RuSi in No. 221, V_Ru–Ar complex; r2SCAN+rVV10 on rescaled r2SCAN geometries (remark: not checked against measurements; the small cell strains the interstitial, raising its energy); base-10 logarithm of the number of vacancies per host atom needed to bind half of the argon atoms at 100 °C: -64.4; base-10 logarithm of the number of vacancies per host atom needed to bind half of the argon atoms at 400 °C: -35.3; base-10 logarithm of the number of vacancies per host atom needed to bind half of the argon atoms at 800 °C: -21.9
zircon (ZrSiO4), yttrium at the zirconium position next to phosphorus at the silicon position (Y_Zr–P_Si), charge +1, spin 1/2, about Cs symmetry, nucleus: Zr with 8 O at 2.06 to 2.28 Å, 2.28 Å from the atom with the most spin; HSE06 hybrid DFT (remark: the isotropic part is numerically unsure by about 3 MHz; the isotropic part lacks core polarization); smallest-magnitude principal value of the ⁹¹Zr hyperfine tensor: 6.17 MHz; intermediate-magnitude principal value of the ⁹¹Zr hyperfine tensor: 6.60 MHz; largest-magnitude principal value of the ⁹¹Zr hyperfine tensor: 7.51 MHz
rutile SnO2, diffusion of interstitial manganese, path: the lowest for long-range travel along one line, charge +2; r2SCAN meta-GGA (remark: the supercell may bias an open shell's anisotropy; not checked against measurements); migration barrier at a hydrostatic volumetric strain of -1.5%: 0.215 eV; migration barrier at a hydrostatic volumetric strain of +1.5%: 0.229 eV; Em at -2% biaxial (001) in-plane strain: 0.219 eV; Em at +2% biaxial (001) in-plane strain: 0.222 eV; Em under [100] uniaxial stress at -1% strain (most favourable orientation): 0.261 eV; Em under [100] uniaxial stress at +1% strain (most favourable orientation): 0.262 eV
Mg_6 cluster on the clean InP(110) surface, lowest flat-lying form; r2SCAN+rVV10 (remark: the flat form isn't level); d_min(Mg-Mg) in the cluster: 3.09 Å; shortest bond length to surface P: 2.50 Å; net atomic charge summed over the cluster, Bader method: 7.01 e; ms of the cluster (Hirshfeld, net): 0.0 μB; E_adh (vs. isolated cluster at its as-adsorbed geometry, positive if bound): 9.46 eV
Mg diffusion along the Σ5 (310)[001] symmetric tilt grain boundary in fcc Al; RPBE (remark: the same calculation in r2SCAN missed its lab check); diffusion activation energy along [001], including any defect formation: 1.22 eV; diffusion activation energy along [1-30], including any defect formation: 1.32 eV; activation energy in the easiest direction minus the bulk value: 0.04 eV; Qgb,min − Q_bulk + E_seg: -0.45 eV
(0001) surface of β-Si3N4 bearing 6.0 NH2 and 6.0 NH per square nanometer, band of the N-H stretch of weakly hydrogen-bonded NH bonded to two Si (one mode per cell) at the reacting site before the step N-HfCl3* + N2H4 → N-HfCl2(NHNH2)* + HCl (earlier: HfCl4 binds at N-H and loses Cl as HCl), 1.5 nm² cell; r2SCAN+rVV10; mean length of the bonds involved in the stretch: 1.023 Å; Cartesian interatomic force constant along the bond: 37.6 eV/Å²; dHB(H···N): 2.26 Å
H diffusion along the Σ7 (0001) twist grain boundary in hcp Ru; RPBE (remark: the same calculation in r2SCAN missed its lab check); relative stability of substitutional H (energy above the lowest-energy H state there): 1.54 eV; energy of the H interstitial relative to the lowest-energy H configuration there: 0.00 eV
gas-phase ion-pair formation e⁻ + Cu(nacnac)(OH2) → Cu(OH2)⁻ (as loosely held pieces) + nacnac⁺ (rearranged) + e⁻, nacnac: N,N'-dimethyl-2,4-pentanediiminato; B2GP-PLYP-D3(BJ)//ωB97X-D3(BJ) (remark: not checked against measurements); Eth (thermochemical, 0 K): 6.89 eV
aqueous conversion of [Pb(HPO4)(H2O)5] (pentagonal pyramidal, singlet, ligand bound by 1 phosphoryl O, protonated at phosphoryl O) to [Pb(HPO4)(H2O)4] (square pyramidal, singlet, ligand bound by 1 phosphoryl O, protonated at phosphoryl O), balanced by liquid water; ligand, in any protonation state: phosphate; ωB97M-V/SMD//B3LYP-D4 with 12 explicit outer waters and a learned potential's vibrations (remark: not checked against measurements; unsure by about 10 kJ/mol); standard Gibbs free energy change at 25 °C: 12.0 kJ mol⁻¹
tetragonal TiSrO3 in No. 140, interstitial hydrogen next to magnesium at the titanium position (H_i–Mg_Ti), charge 0, spin 1/2, about C1 symmetry, nucleus: Sr with 12 O at 2.61 to 2.92 Å, 2.81 Å from the atom with the most spin; r2SCAN on HSE06 geometries (remark: this charge is never the stable one; some of the distortion may be the host's own; the isotropic part lacks core polarization); isotropic ⁸⁷Sr hyperfine coupling constant: 3.99 MHz; dipolar hyperfine coupling constant T of ⁸⁷Sr (A∥ = a_iso + 2T): -0.19 MHz
(1-102)-oriented α-Al2O3 with a hydroxylated surface (4.1 terminal and 4.1 bridging OH sites/nm²), band of the bend of OH bonded to three Al (the lower in wavenumber of 2 such; 3 modes per cell) at the reacting site before the step O-H* + SiMe3(NMe2) → O-SiMe3* + HNMe2, 1.2 nm² cell; DFT (PBEsol) (remark: not checked against measurements); integrated IR absorption intensity per cell, polarised along the surface normal: 23 km/mol
Mg diffusion along the Σ11 [1-10] symmetric tilt boundary with a (113) boundary plane in fcc Rh; r2SCAN meta-GGA (remark: this method missed its lab check); Mg_Rh–V_Rh pair migration barrier along [1-10]: 1.32 eV; Mg_Rh–V_Rh pair migration barrier along [33-2]: 2.15 eV
fluorinated bixbyite Y2O3(111) slab with 3.1 bridge-site F atoms per nm² of surface, surface Y atom (bonded to 5 O, and to Cl of the adsorbate; 1.4 Å below the adsorbate-free surface's top heavy atom) beside reacted MoO2Cl2 (split into ClMoO2 (on O and Y) and Cl (on Y)), coverage 0.52 per nm²; PBEsol ΔSCF on r2SCAN+rVV10 geometries (remark: its lab check passed, but had no case like this; other products may be lower; less sure for a transition metal in a compound); Y 3d5/2 binding energy shift relative to the substrate peak: 0.44 eV
amorphous In-Ga-Zn-O (In:Ga:Zn = 3:1:2), O atom (bonded to 1 In, 1 Ga and 1 Zn; 3.43 Å from the defect) at an O vacancy with one H 4.4 Å away (charge -1; as H on metal; the missing O was bonded to 3 In; the metals nearest to the vacant site are In at 1.5 Å, In at 2.2 Å, Ga at 2.5 Å, In at 2.7 Å and In at 3.5 Å); LAK on r2SCAN geometries (remark: such values missed their lab check; a learned potential made the glass; it may ionize in a larger cell; metals trap two of the electrons, and in HSE06 such forms are almost never as stable as charge +1; includes a lasting rearrangement of the glass); ¹⁷O quadrupole coupling C_Q (eQV_zz/h): 2.83 MHz
Si-Ge oxidation reaction of Si(OH)2F-GeH3 (a molecular model of SiGe) with aqueous peroxyacetic acid, 3 further explicit waters, etchant at 1 mol/L, multistep oxidation; r2SCAN-D4/SMD//B3LYP-D4 (remark: this method missed its lab check; the change with temperature is unreliable; ωB97M-V's barriers for Ge and SiGe are far above those from measured etch rates); log10 k (Eyring, per bond, k in s⁻¹, 80 °C, 1 M etchant): 5.3
amorphous In-Ga-Zn-O (In:Ga:Zn = 2:1:2), Zn atom (bonded to 4 O; to 5 O without the defect; 3.17 Å from the defect) at an O vacancy (charge +2; the missing O was bonded to 3 In; nearest metals In at 2.3 Å, In at 2.4 Å, In at 2.5 Å, Zn at 3.2 Å and In at 3.4 Å); r2SCAN meta-GGA (remark: such values missed their lab check; a learned potential made the glass; includes a lasting rearrangement of the glass); ⁶⁷Zn NQCC (C_Q): 25.4 MHz; EFG tensor asymmetry: 0.31
C_O + H near the interface of amorphous Al2O3 on amorphous InGa3Zn2O8, 5.9 Å into the amorphous InGa3Zn2O8 from interface 1; HISS (remark: one site in one model; includes a wider rearrangement of the stack; an unsure charge correction; the passivant doesn't stay bonded at the defect; its depth differs with its charge; not checked against measurements); binding energy with respect to atomic H (positive = exothermic binding) at EF = EV of amorphous InGa3Zn2O8: 5.79 eV; binding energy of H relative to a free H atom (positive if bound), Fermi level at midgap of amorphous InGa3Zn2O8: 3.88 eV
amorphous In-Ga-Zn-O (In:Ga:Zn = 10:1:1), O atom (bonded to 4 In at 2.07 to 2.33 Å), defect-free, quenched sample 6; HSE06 on r2SCAN geometries (remark: such values missed their lab check; a learned potential made the glass); ¹⁷O quadrupole coupling C_Q (eQV_zz/h): 1.76 MHz
cyclo[CH2CH2CHCHCHCHCHCH]/η2-CuAl(001), Al/Cu termination, axes b < c < a; RPBE//rev-vdW-DF2 (remark: the same calculation in rev-vdW-DF2 missed its lab check on binding energies); Gibbs adsorption energy within the harmonic approximation at 200 °C and 10 Pa: -0.01 eV; Gibbs adsorption energy within the harmonic approximation at 300 °C and 10 Pa: 0.28 eV; Gibbs adsorption energy within the harmonic approximation at 400 °C and 10 Pa: 0.57 eV
amorphous oxide of In and Zn in the atomic ratio 1:5, In atom (bonded to 4 O; 3.25 Å from the defect) at an O vacancy with one H 4.0 Å away (charge -1; as H on metal; the missing O was bonded to 4 Zn; the metals nearest to the vacant site are In at 1.9 Å, Zn at 2.0 Å, Zn at 2.0 Å, Zn at 2.0 Å and In at 3.2 Å); r2SCAN meta-GGA (remark: such values missed their lab check, which had only other elements; a learned potential made the glass; it may ionize in a larger cell; metals trap two of the electrons, and in HSE06 such forms are almost never as stable as charge +1); indium-115 quadrupolar coupling C_Q: 164 MHz; EFG tensor asymmetry: 0.48
clean (101) face of TiO2 in the anatase structure, In atom (bonded to 3 C, and to O of the surface) of intact adsorbed InMe3, coverage 0.86 per nm²; r2SCAN+rVV10; In-C bond length (min): 2.16 Å; longest In–C bond: 2.19 Å; d(In–O_surf): 2.35 Å; vertical offset Δz from the highest non-H atom of the pre-adsorption surface: 2.2 Å
the reaction Ti(N(CH3)2)2Cl2* → Ti(N(CH3)2)Cl2* + N(CH3)2* on Al-terminated γ-TiAl(110) precovered with 3.7 N(CH3)2 per nm², 1.37 nm² cell; harmonic transition-state theory on RPBE//rev-vdW-DF2 (remark: the layer rearranges into a higher form than its reference, and a lower one may exist; may be too fast, as any rise to the separated fragments isn't counted); log₁₀ of the reaction probability per gas-surface collision at 300 °C, without blocking by the layer: -61.1
4H-SiC, beryllium at the carbon position (Be_C), 4H polytype, charge +1, spin 3/2, on the quasi-cubic site of C, about C3v symmetry, nucleus: Si with 4 C at 1.87 to 1.89 Å, 4.79 Å from the atom with the most spin, mean of 6 alike; HSE06 hybrid DFT (remark: this charge is never the stable one; the isotropic part lacks core polarization); isotropic part of the ²⁹Si hyperfine tensor: -2.82 MHz; b(²⁹Si) (A∥ = a + 2b): -0.93 MHz
amorphous oxide of Ga and Zn in the atomic ratio 1:1, Ga atom (bonded to 4 O; 3.52 Å from the defect) at interstitial H (charge +1; as a hydroxyl; nearest metals Ga at 2.4 Å, Ga at 2.5 Å, Zn at 2.8 Å, Zn at 2.8 Å and Ga at 3.0 Å); LAK on r2SCAN geometries (remark: such values missed their lab check; a learned potential made the glass); nuclear quadrupole coupling constant C_Q of ⁷¹Ga: 14.3 MHz
ZrHfO4 in No. 7, oxygen monovacancy next to lanthanum at the zirconium position (V_O–La_Zr), on the O site with 1 Hf + 2 Zr neighbours at a mean 2.11 Å, net spin 1 μB at charge -2 and 0 μB at charge -3; r2SCAN meta-GGA (remark: one charge is never the lowest (negative U); such values missed their lab check); Franck–Condon relaxation energy in charge state -2 after a vertical transition from charge state -3: 0.75 eV; Huang–Rhys factor in charge state -2, starting from the geometry of charge state -3: 25; effective phonon energy at charge -2, -2/-3 configuration coordinate: 22 meV; Franck–Condon relaxation energy in charge state -3 after a vertical transition from charge state -2: 0.62 eV; Huang–Rhys factor in charge state -3, starting from the geometry of charge state -2: 19; effective phonon energy at charge -3, -2/-3 configuration coordinate: 21 meV
amorphous Ga2O3, Ga atom (with a share of the trapped electrons; neighbours O at 1.83, 1.87 and 1.97 Å; nearest metal Ga at 2.52 Å; 1.8 Å from the defect) at an O vacancy (charge 0; the missing O was bonded to 3 Ga; nearest metals Ga at 1.4 Å, Ga at 1.8 Å, Ga at 2.2 Å, Ga at 2.8 Å and Ga at 3.0 Å); r2SCAN meta-GGA (remark: such values missed their lab check; a learned potential made the glass; the sign means little, as η is near 1); nuclear quadrupole coupling constant C_Q of ⁷¹Ga: -22.2 MHz; EFG tensor asymmetry: 0.90
monoclinic ZrO2, lithium at the zirconium position (Li_Zr), charge -2, spin 1/2, about C1 symmetry, nucleus: Zr with 7 O at 2.05 to 2.27 Å, 4.77 Å from the atom with the most spin; r2SCAN on HSE06 geometries (remark: this charge is never the stable one; the isotropic part lacks core polarization; in a test radical the isotropic part was over 25% off the all-electron value); ⁹¹Zr dipolar hyperfine term T (A∥ = a_iso + 2T): -0.84 MHz
Al4Sb3As in No. 215, barium at the aluminum position (Ba_Al), an ordered alloy; r2SCAN+rVV10 with HSE06 band edges (remark: such peaks were too low in GaN; this method missed its lab check on levels); emission maximum assuming radiative electron capture by a center of charge 0: 0.59 eV
Mo(PhMe)2 adsorbed on Mo(110) precovered with 9.1 CO per nm², 1.75 nm² cell; rev-vdW-DF2; net Bader charge of the adsorbate: 0.08 e; ΔΦ (after minus before adsorption): -1.55 eV; highest harmonic vibrational frequency of the adsorbate: 3130 cm^-1
amorphous oxide of In and Ga in the atomic ratio 1:2, Ga atom (bonded to 4 O; to 5 O without the defect; 2.26 Å from the defect) at an O vacancy (charge +2; the missing O was bonded to 3 In and 1 Ga; nearest metals Ga at 2.3 Å, In at 2.3 Å, In at 2.4 Å, In at 2.7 Å and Ga at 2.9 Å); r2SCAN meta-GGA (remark: not checked against measurements; a learned potential made the glass; without the cell's charged background, about 0.2 eV higher per unit of positive charge; with the core hole its sign may differ); ΔEB(Ga 1s, initial state) with respect to the pristine-film Ga average: 0.27 eV; initial-state Ga 1s core-level binding energy shift relative to the same atom in the defect-free structure: -0.07 eV
Ta5N6 in No. 193, V_N–O complex, O next to 5 Ta and 1 N; r2SCAN meta-GGA (remark: the real crystal is probably full of vacancies, unlike this ideal one); minimum O-Ta distance: 2.21 Å; minimum O-N distance: 2.66 Å; O offset from the closest perfect-lattice N position (a vacancy): 0.04 Å
H atom transfer from adsorbed CH3NHCH2CH2N(CH3)CH3 to the Al-terminated Ni2Al3(10-11) surface, leaving CH3N(CH3)CH2CH2NCH3*; harmonic transition-state theory on rev-vdW-DF2 (remark: this method missed its lab check on barriers); log₁₀ of the forward rate constant kf (s⁻¹) at 200 °C: 8.0; log₁₀ of the forward rate constant kf (s⁻¹) at 300 °C: 8.9; log₁₀ of the forward rate constant kf (s⁻¹) at 400 °C: 9.6; log10(k_rev/s⁻¹) at 300 °C, per site at unit coverages: 0.7; log10 of the reactive sticking coefficient at 300 °C: 0.0